At the HSEsol level, Al₃NiAu₂Zr₂Hf in Amm2, no. 38 shows a theoretical bandgap energy of 0.00 eV. At the HSE06 level, a bismuth atom occupying a tellurium lattice site in Be₂SeTe in I4̄2d, no. 122 (1/16 substitution) (remark: doubtful: it includes the strain energy of another functional's geometry) shows a substitution energy of 2.87 eV. According to AM05, Al₂CuPd in P4/mmm, no. 123 has a density of electronic states g(E) within roughly 0.4 eV on either side of the Fermi level of 0.205 states/eV per atom. According to HSE06, Al₄Sc₃YN₈ in Cm, no. 8 has a theoretical largest Eg near the Fermi energy of 2.002 eV and a theoretical HOMO-LUMO gap of 2.002 eV. According to PBEsol, the Ge₄Si(100) surface in C2/m, no. 12 (film thickness: 11.5 Å, termination: H) has a CBM depth below vacuum of 3.64 eV. According to LDA, the (100) surface of GaAl4As5 in I-4m2 (8.0 Å film) has an IP of 5.48 eV. At the r²SCAN level, the CrCoAs₂(100) surface in Pmn2₁, no. 31 (d_slab = 6.9 Å) shows an avg. NN distance rNN of 2.341 angstrom, a separation of the film's two opposite outermost atomic planes of 5.516 angstrom and a shortest nearest-neighbor distance of 2.253 angstrom. According to r²SCAN, Zn₂CaSrAs₃ in P1̄, no. 2 has an a-axis lattice constant of 4.252 angstrom, a b of 8.219 angstrom and a cell parameter along the c axis of 9.710 angstrom. At the PBEsol level, Bi substituting for Ti in Mg2TiO4 in P4122 (1 in 4) (remark: doubtful) shows a net spin magnetisation per cell of 0.227 μ_B and a maximum spin magnetic moment on a single atom of 0.042 μ_B. According to HSE06, weberite-type Ag₂Te₂O₇ has a density of electronic states g(E) within roughly 0.4 eV on either side of the Fermi level of 0.023 states/eV per atom. At the PBEsol level, the AgPt₂Te₃(0001) surface in P3̄m1, no. 164 (d_slab = 5.2 Å) shows an IP of 4.69 eV. According to r²SCAN0, Cd₃Pb₃S₄Se₂ in Cm, no. 8 has a theoretical largest Eg near the Fermi energy of 2.577 eV and a theoretical HOMO-LUMO gap of 2.577 eV. According to r²SCAN, a neutral platinum monovacancy (next to 2 Cr, 8 Pt and 2 Sb) in Pt₆CrSb in P4/mmm, no. 123 (relative to the pure elements, supercell of 32 atoms) has a defect formation enthalpy ΔHf of 0.68 eV. At the r²SCAN level, a neutral As vacancy in InGa3AsSb3 in Pmm2 (32-atom cell) shows an avg. 1NN radial relaxation around the defect (+ outward, − inward) of -0.072 angstrom and a maximum change in position of a host atom of 0.631 angstrom. According to HSE06, Cd₃MgS₂Se₂ in R3m, no. 160 has a theoretical bandgap energy of 1.82 eV. At the GFN1-xTB (tight binding) level, a neutral H interstitial in GeSi4C2 in Cm (42-atom cell) shows a density of electronic states g(E) within roughly 0.4 eV on either side of the Fermi level of 0.141 states/eV per atom. At the PBEsol level, Ba substituting for Y in YAlO3 in Pnma (1 in 8) shows a net spin magnetisation per cell of 1 μ_B and a maximum spin magnetic moment on a single atom of 0.159 μ_B. According to PBEsol, SnCaBa in Pnma, no. 62 has an E_form of -0.72 eV atom⁻¹. At the PBEsol level, a (0001) film of MnIr2Al4 (about 13 Å thick (on the ordered crystal's own axes), with In for the outermost Al) shows a total magnetic moment per atom of 0.45 μB per atom. At the r²SCAN level, CsH₂I in Pmmn, no. 59 shows a cell volume per atom of 31.6 A^3/atom. According to HISS, Nb substituting for Al in tau-MnAl in P4/mmm (25% Nb) has a density of electronic states g(E) within roughly 0.4 eV on either side of the Fermi level of 0.378 states/eV per atom, a spin polarization P close to the Fermi level of 1.71 %, a net spin magnetisation per cell of 13.37 μ_B and a maximum spin magnetic moment on a single atom of 4.112 μ_B. At the TASK level, a silicon atom occupying a germanium lattice site in HfGeO₄ in P4̄2₁m, no. 113 (1/4 substitution) shows a theoretical largest Eg near the Fermi energy of 4.431 eV and a theoretical HOMO-LUMO gap of 4.431 eV. According to HSE06, the Sn₂Al₃PtCa₃(101̄0) surface in P6̄2m, no. 189 (d_slab = 12.5 Å) (remark: doubtful: it includes the strain energy of another functional's geometry) has a surface formation energy of 0.90 J m-2. At the PBEsol level, a neutral copper-on-indium antisite in InCuCa in P31m, no. 157 (relative to the pure elements, supercell of 27 atoms) shows a defect formation enthalpy ΔHf of 1.07 eV. According to HSE06, Sn₃Sr₉O₂ in P3̄m1, no. 164 has a theoretical largest Eg near the Fermi energy of 0.341 eV and a theoretical HOMO-LUMO gap of 0.341 eV. According to PBEsol, CoSrAsO₆ in P312, no. 149 has a second-order elastic constant C44 of 44.93 GPa, a maximum spin magnetic moment on a single atom of 1.157 μ_B, an isotropic Poisson ratio (VRH) of 0.304, a longitudinal wave velocity of the polycrystalline aggregate of 6.241 km s⁻¹, a vt (polycrystal) of 3.311 km s⁻¹ and an elastic Debye temperature θD of 477.3 K. At the HSE06 level, a neutral carbon-on-silicon antisite in TaSiC₂ in P4̄m2, no. 115 (relative to the pure elements, supercell of 32 atoms) (remark: doubtful: it includes the strain energy of another functional's geometry) shows a defect formation enthalpy ΔHf of 4.90 eV. At the r²SCAN level, a neutral copper monovacancy in Al₉Cu₂Ir in P4/mmm, no. 123 (relative to the pure elements, supercell of 48 atoms) shows a defect formation enthalpy ΔHf of 0.76 eV. At the TPSS level, an indium atom occupying an iridium lattice site in A15 IrCr₃ (1/8 substitution) shows a density of electronic states g(E) within roughly 0.4 eV on either side of the Fermi level of 1.277 states/eV per atom. At the r²SCAN level, BaMg₂AsBi in Cm, no. 8 shows a cell volume per atom of 30.5 A^3/atom. According to PBEsol, Cu2SiSSe2 in Cmc21 has a cell volume per atom of 19.2 A^3/atom. At the PBEsol level, a (110)-oriented film of AgYMg₂ (about 7 Å thick, with indium in place of the outermost magnesium) shows a density of electronic states g(E) within roughly 0.2 eV on either side of the Fermi level of 0.614 states/eV per atom.